Calculated properties

monoclinic Y4HfZrZn6 (space group C2/m); HSE06; enthalpy of formation: -0.3 eV/atom
orthorhombic Sr2CuAg3Te4 (space group C222); optPBE-vdW; enthalpy of formation: -0.7 eV/atom
Eu2AgMg (space group Amm2); r2SCAN (remark: doubtful: it relaxed to a cell whose proportions differ from the given one's by over 8%); enthalpy of formation: -0.2 eV/atom
orthorhombic Zr3TiPd2 (space group Amm2); HSE06; enthalpy of formation: -0.5 eV/atom